Relaxed structures from a DFT study of these cases:
- C on Si's site with added H near the interface of nitrided SiO2 on 4H-SiC(11-20)
- C on Si's site near the interface of nitrided SiO2 on 4H-SiC(11-20)

They can include metastable forms and reference structures, such as a clean host or a free molecule. Learned potentials proposed many of the starting structures, and made any amorphous part.

A periodic cell (C69H5N12O60Si106, net moment 1 μB), relaxed in HSE06:
252
Lattice="10.6618 0 0 0 10.0772 0 0.2082 1.0451 27.3764" pbc="T T T"
Si 2.632 0.169 0.62
C 2.722 2.13 0.584
Si 8.014 0.403 0.743
Si 0.949 2.881 0.658
Si 9.951 5.387 0.693
Si 6.2 7.815 0.731
C 6.303 9.688 0.721
Si 6.262 2.851 0.803
Si 4.59 5.283 0.802
Si 0.938 7.842 0.791
N 7.846 2.149 0.93
N 0.873 4.642 0.87
N 6.21 4.601 0.918
N 4.63 7.033 0.93
N 10.015 7.134 0.921
N 1.006 9.603 0.874
C 0.038 2.125 2.147
C 8.934 4.666 2.133
C 3.619 9.655 2.143
Si 0.075 0.236 2.189
Si 5.376 0.26 2.217
Si 3.58 2.741 2.218
Si 8.909 2.774 2.19
C 3.58 4.638 2.237
Si 1.817 5.27 2.218
Si 7.164 5.281 2.213
C 1.878 7.151 2.235
C 7.209 7.168 2.167
Si 3.649 7.749 2.225
Si 8.983 7.795 2.197
C 8.963 9.698 2.169
C 5.343 2.142 2.261
Si 2.719 0.214 3.723
Si 8.069 0.245 3.745
C 2.69 2.113 3.738
Si 0.916 2.748 3.732
Si 9.822 5.28 3.733
Si 6.3 7.794 3.744
C 6.287 9.687 3.74
C 8.062 2.147 3.759
Si 6.27 2.763 3.773
C 0.933 4.641 3.758
C 6.284 4.657 3.769
Si 4.494 5.271 3.773
C 4.52 7.171 3.781
C 9.833 7.181 3.763
Si 0.959 7.79 3.767
C 0.939 9.683 3.754
Si 0.06 0.236 5.294
Si 5.394 0.235 5.281
C 0.048 2.129 5.282
C 5.378 2.129 5.293
Si 3.598 2.746 5.281
Si 8.938 2.757 5.293
C 3.603 4.636 5.297
C 8.939 4.647 5.276
Si 1.827 5.269 5.291
Si 7.165 5.279 5.296
C 1.842 7.167 5.299
C 7.177 7.173 5.283
Si 3.62 7.792 5.302
Si 8.95 7.796 5.297
C 3.614 9.681 5.274
C 8.945 9.684 5.287
C 2.714 2.127 6.822
C 8.046 2.131 6.826
Si 0.94 2.752 6.819
Si 6.269 2.755 6.823
C 0.941 4.641 6.824
C 6.273 4.644 6.826
Si 4.497 5.272 6.829
Si 9.831 5.276 6.816
C 4.504 7.168 6.838
C 9.837 7.17 6.832
Si 0.95 7.793 6.832
Si 6.28 7.794 6.817
C 0.947 9.681 6.835
C 6.278 9.682 6.818
Si 2.721 10.312 6.82
Si 8.054 10.314 6.825
C 5.377 2.129 8.348
C 8.939 4.642 8.349
C 7.17 7.168 8.346
C 10.713 2.128 8.355
Si 3.603 2.753 8.362
Si 8.937 2.752 8.358
C 3.605 4.642 8.359
Si 1.831 5.274 8.357
Si 7.165 5.275 8.354
C 1.838 7.169 8.364
Si 3.612 7.793 8.371
Si 8.947 7.791 8.366
C 3.61 9.682 8.362
C 8.946 9.679 8.364
Si 5.387 10.314 8.351
Si 10.721 10.312 8.377
C 2.711 2.128 9.905
C 8.041 2.122 9.887
Si 0.933 2.749 9.895
Si 6.266 2.75 9.877
C 0.94 4.64 9.886
C 6.271 4.641 9.884
Si 4.498 5.274 9.89
Si 9.827 5.273 9.883
C 4.5 7.171 9.911
C 9.843 7.168 9.903
Si 0.956 7.794 9.903
Si 6.279 7.793 9.877
C 0.949 9.682 9.928
C 6.279 9.678 9.879
Si 2.725 10.309 9.909
Si 8.058 10.308 9.902
C 5.377 2.127 11.399
C 10.706 2.128 11.428
Si 8.918 2.746 11.424
Si 3.596 2.757 11.442
C 8.921 4.627 11.402
C 3.618 4.655 11.422
Si 1.834 5.273 11.413
Si 7.149 5.273 11.417
C 1.823 7.179 11.445
C 7.178 7.17 11.386
Si 8.953 7.792 11.435
Si 5.402 10.304 11.412
Si 3.63 7.789 11.468
C 3.613 9.683 11.457
C 8.946 9.684 11.454
Si 10.72 10.308 11.48
Si 6.246 2.757 12.938
C 0.946 4.625 12.939
Si 9.845 5.221 12.91
C 2.679 2.135 13.017
C 8.011 2.156 12.966
Si 0.916 2.739 12.98
C 6.249 4.63 12.98
Si 4.483 5.279 12.983
C 9.799 7.124 13.014
C 4.597 7.161 13.032
Si 0.947 7.787 13.023
Si 6.393 7.774 12.968
C 6.319 9.678 12.956
Si 2.703 10.328 12.996
Si 8.068 10.357 12.984
C 0.935 9.681 13.093
N 5.234 2.125 14.229
N 7.503 7.002 14.155
N 2.024 7.098 14.234
C 8.908 7.306 14.219
N 10.647 2.075 14.311
N 3.49 4.613 14.291
Si 3.654 2.862 14.448
Si 7.261 5.28 14.416
Si 1.883 5.364 14.381
N 8.993 9.995 14.405
Si 5.352 10.443 14.357
Si 9.008 2.706 14.481
C 9 4.579 14.479
Si 3.599 7.814 14.472
C 3.652 9.68 14.467
Si 10.644 10.419 14.578
H 8.544 9.498 15.159
O 9.507 7.028 15.436
H 3.149 10.034 15.375
O 6.325 10.08 15.589
O 0.895 5.154 15.68
H 8.417 2.264 15.758
O 6.463 4.921 15.773
Si 9.946 5.46 15.809
O 4.178 7.33 15.909
O 3.17 2.515 15.982
O 0.463 9.936 16.089
O 4.163 4.681 17.096
Si 5.745 5.044 17.193
Si 6.367 10.01 17.174
O 9.529 5.183 17.347
Si 3.341 3.327 17.392
Si 4.631 7.58 17.433
O 5.13 9.1 17.646
O 7.766 9.362 17.588
O 5.841 6.553 17.744
Si 0.547 9.987 17.721
O 6.374 1.408 17.767
O 0.424 1.449 18.149
O 1.906 3.59 18.052
O 6.413 3.994 18.213
O 1.952 9.414 18.278
O 4.213 2.527 18.507
O 3.424 7.315 18.469
O 10.069 9.174 18.553
Si 5.82 2.578 18.702
Si 9.86 5.077 18.924
Si 0.938 2.705 18.997
Si 8.523 9.313 19.009
O 10.288 3.577 19.339
O 0.433 6.061 19.302
Si 2.745 8.487 19.348
O 7.89 8.059 19.8
O 8.608 5.532 19.853
O 8.258 10.617 19.94
O 3.945 9.284 20.068
O 6.306 2.355 20.207
O 1.766 2.256 20.304
O 1.788 7.894 20.51
Si 0.652 6.781 20.738
Si 8.426 6.88 20.75
Si 7.197 1.233 20.956
O 9.895 7.4 21.223
O 6.131 10.181 21.443
Si 4.551 9.8 21.465
Si 2.34 1.872 21.748
O 3.724 1.063 21.778
O 1.017 5.702 21.893
O 7.46 6.626 22.009
O 8.038 1.989 22.116
O 1.182 0.998 22.481
O 2.677 3.177 22.647
O 4.305 8.634 22.555
O 9.669 4.127 22.663
O 6.993 4.24 22.948
Si 8.31 3.292 23.047
Si 10.836 5.162 23.169
Si 6.839 5.821 23.284
O 5.305 6.34 23.543
Si 4.938 7.912 23.847
O 10.187 6.376 23.985
O 6.393 8.548 24.076
Si 1.022 10.865 24.075
Si 2.323 3.406 24.207
O 1.205 4.551 24.24
O 10.133 10.75 24.442
O 1.897 9.606 24.54
O 8.561 2.792 24.571
O 7.696 6.01 24.654
O 1.651 2.075 24.826
O 7.561 10.528 25.033
O 3.597 3.76 25.114
Si 9.102 6.673 25.122
O 3.997 8.242 25.135
O 8.888 8.271 25.064
Si 8.888 1.346 25.204
Si 7.432 8.942 25.216
Si 2.84 9.186 25.78
Si 4.043 3.997 26.644
O 9.538 6.137 26.587
O 6.908 8.408 26.64
O 3.385 10.497 26.63
O 9.161 1.335 26.789
H 0.419 3.618 26.797
O 1.885 8.379 26.807
O 5.592 3.475 26.852
O 4.114 5.621 26.871
H 5.971 11.079 27.207

A periodic cell (C69H5N12O60Si106, charge -1), relaxed in HSE06:
252
Lattice="10.6618 0 0 0 10.0772 0 0.2082 1.0451 27.3764" pbc="T T T"
Si 2.632 0.176 0.623
C 2.72 2.138 0.586
Si 8.011 0.411 0.746
Si 0.947 2.889 0.662
Si 9.95 5.394 0.696
Si 6.199 7.822 0.736
C 6.301 9.696 0.722
Si 6.259 2.859 0.807
Si 4.588 5.291 0.807
Si 0.938 7.849 0.795
N 7.844 2.158 0.929
N 6.208 4.61 0.919
N 0.872 4.65 0.871
N 4.628 7.042 0.931
N 10.014 7.142 0.921
N 1.005 9.611 0.874
C 0.035 2.134 2.147
C 8.931 4.674 2.133
C 3.617 9.664 2.144
Si 0.073 0.244 2.192
Si 5.374 0.269 2.22
Si 3.577 2.75 2.222
Si 8.906 2.783 2.193
C 3.578 4.647 2.239
Si 1.814 5.279 2.223
Si 7.162 5.289 2.218
C 1.876 7.159 2.238
C 7.207 7.177 2.17
Si 3.648 7.757 2.23
Si 8.982 7.804 2.202
C 8.961 9.707 2.17
C 5.34 2.151 2.262
Si 2.716 0.224 3.728
Si 8.066 0.254 3.749
C 2.686 2.123 3.738
Si 0.912 2.758 3.738
Si 9.819 5.29 3.738
C 6.284 9.696 3.741
C 8.058 2.157 3.758
Si 6.267 2.772 3.777
C 0.93 4.651 3.759
C 6.281 4.667 3.77
Si 4.491 5.28 3.779
C 4.517 7.181 3.783
C 9.83 7.19 3.765
Si 0.956 7.8 3.773
Si 6.298 7.804 3.75
C 0.935 9.693 3.755
Si 0.055 0.246 5.299
Si 5.39 0.245 5.286
C 0.043 2.139 5.282
C 5.374 2.139 5.292
Si 3.593 2.756 5.287
Si 8.933 2.768 5.298
C 3.599 4.647 5.298
C 8.935 4.658 5.276
Si 1.823 5.28 5.298
Si 7.161 5.289 5.302
C 1.839 7.177 5.301
C 7.174 7.183 5.285
Si 3.617 7.803 5.309
Si 8.947 7.806 5.305
C 3.61 9.692 5.274
C 8.941 9.695 5.286
C 2.708 2.139 6.821
C 8.04 2.143 6.822
Si 0.934 2.763 6.826
Si 6.264 2.766 6.828
C 0.936 4.653 6.824
C 6.269 4.655 6.826
Si 4.492 5.283 6.836
Si 9.826 5.287 6.823
C 4.5 7.179 6.839
C 9.832 7.181 6.835
Si 0.945 7.804 6.84
Si 6.277 7.805 6.826
C 0.942 9.693 6.835
C 6.273 9.693 6.817
Si 2.716 10.323 6.827
Si 8.05 10.325 6.831
C 5.37 2.14 8.344
C 8.934 4.655 8.348
C 7.165 7.179 8.349
C 10.706 2.14 8.355
Si 3.596 2.764 8.368
Si 8.93 2.763 8.362
C 3.599 4.654 8.358
Si 1.824 5.286 8.364
Si 7.16 5.286 8.362
C 1.832 7.181 8.367
Si 3.606 7.805 8.38
Si 8.942 7.804 8.379
C 3.604 9.694 8.361
C 8.94 9.691 8.361
Si 5.381 10.325 8.358
Si 10.715 10.324 8.386
C 2.7 2.14 9.901
C 8.036 2.134 9.878
Si 0.922 2.76 9.908
Si 6.261 2.76 9.88
C 0.933 4.652 9.884
C 6.265 4.652 9.883
Si 4.493 5.286 9.896
Si 9.821 5.29 9.892
C 4.494 7.183 9.913
C 9.836 7.182 9.913
Si 0.947 7.811 9.914
Si 6.275 7.806 9.889
C 0.94 9.698 9.929
C 6.273 9.69 9.876
Si 2.716 10.321 9.916
Si 8.055 10.316 9.911
C 5.363 2.135 11.387
C 10.694 2.143 11.439
Si 3.588 2.767 11.441
Si 8.906 2.77 11.424
C 8.917 4.649 11.399
C 3.609 4.668 11.419
Si 1.826 5.292 11.415
Si 7.143 5.286 11.425
C 1.816 7.195 11.448
C 7.168 7.181 11.392
C 8.935 9.689 11.448
Si 5.401 10.311 11.421
Si 3.621 7.804 11.476
Si 8.944 7.802 11.465
C 3.608 9.695 11.452
Si 10.703 10.319 11.498
C 7.976 2.197 12.922
Si 6.233 2.776 12.924
C 0.94 4.654 12.928
Si 9.826 5.231 12.933
C 2.675 2.149 13.005
Si 0.913 2.772 12.996
C 6.23 4.641 12.972
Si 4.474 5.294 12.986
C 4.583 7.174 13.034
Si 0.929 7.799 13.04
Si 6.389 7.776 12.992
C 6.322 9.686 12.954
Si 2.686 10.338 12.993
Si 8.086 10.408 13.006
C 9.787 7.123 13.054
C 0.927 9.692 13.09
N 5.227 2.134 14.216
N 7.476 6.964 14.158
N 2.016 7.106 14.245
N 3.481 4.621 14.29
C 8.89 7.424 14.319
Si 5.346 10.45 14.345
N 10.713 2.154 14.36
Si 3.649 2.869 14.437
Si 7.272 5.259 14.406
Si 1.871 5.369 14.382
N 8.982 10.267 14.398
Si 8.997 2.603 14.48
C 8.991 4.525 14.465
Si 3.587 7.83 14.475
H 8.84 8.491 14.483
C 3.641 9.693 14.458
Si 10.607 10.478 14.568
H 3.138 10.052 15.364
O 9.496 6.94 15.511
O 6.275 10.077 15.595
O 0.896 5.122 15.678
H 8.373 2.339 15.789
O 6.457 4.889 15.761
Si 9.931 5.384 15.798
O 4.173 7.352 15.916
O 3.173 2.516 15.975
O 0.496 9.96 16.072
O 4.165 4.677 17.104
Si 5.751 5.033 17.179
Si 6.389 9.998 17.162
Si 3.349 3.317 17.383
O 9.544 5.069 17.35
Si 4.65 7.583 17.433
O 7.773 9.338 17.59
O 5.852 6.543 17.731
O 5.157 9.094 17.68
Si 0.551 9.98 17.69
O 6.411 1.394 17.777
O 1.921 3.575 18.066
O 0.431 1.432 18.172
O 6.415 3.991 18.216
O 1.955 9.4 18.265
O 4.228 2.507 18.489
O 3.451 7.312 18.485
O 10.086 9.164 18.549
Si 5.835 2.565 18.687
Si 9.872 5.035 18.92
Si 0.959 2.683 19.007
Si 8.539 9.297 18.994
O 0.433 6.043 19.29
Si 2.746 8.485 19.336
O 10.322 3.557 19.398
O 7.909 8.044 19.799
O 8.62 5.506 19.853
O 8.272 10.595 19.945
O 3.922 9.305 20.079
O 6.31 2.344 20.202
O 1.807 2.231 20.308
O 1.792 7.879 20.501
Si 0.659 6.764 20.721
Si 8.439 6.859 20.737
Si 7.204 1.219 20.941
O 9.904 7.373 21.227
O 6.137 10.17 21.442
Si 4.556 9.794 21.467
O 3.741 1.054 21.83
Si 2.358 1.864 21.758
O 1.028 5.69 21.886
O 7.468 6.612 22.002
O 8.039 1.979 22.112
O 1.187 1.002 22.49
O 4.315 8.618 22.551
O 2.684 3.175 22.654
O 9.667 4.127 22.662
Si 8.311 3.283 23.036
O 6.992 4.23 22.951
Si 0.177 5.16 23.158
Si 6.847 5.814 23.277
O 5.315 6.334 23.549
Si 4.944 7.906 23.848
O 10.197 6.375 23.983
O 6.397 8.544 24.081
Si 1.028 10.866 24.081
Si 2.324 3.406 24.209
O 1.2 4.545 24.238
O 1.903 9.607 24.544
O 10.141 10.746 24.454
O 8.565 2.787 24.564
O 7.705 6.005 24.649
O 1.657 2.076 24.835
O 7.567 10.525 25.034
O 3.594 3.77 25.119
Si 9.109 6.669 25.118
O 4.002 8.242 25.136
O 8.892 8.267 25.065
Si 8.892 1.347 25.204
Si 7.437 8.939 25.22
Si 2.847 9.187 25.785
Si 4.04 4.005 26.649
O 9.543 6.14 26.586
O 6.913 8.412 26.646
O 3.388 10.501 26.634
O 9.159 1.343 26.791
H 0.42 3.628 26.798
O 1.887 8.384 26.811
O 5.59 3.485 26.853
O 4.113 5.63 26.874
H 5.969 11.086 27.208
